Simulation summary

- boron nitride [P-6m2]: PET-MAD-S 1.6 (machine-learned potential) (remark: doubtful: it includes the strain energy of another functional's geometry) energy relative to the P63/mmc phase -6.50 meV atom⁻¹
- copper(II) selenide [F-43m]: r²SCAN+D4 (remark: doubtful: it includes the strain energy of another functional's geometry) energy relative to the P63/mmc phase -1.14 meV atom⁻¹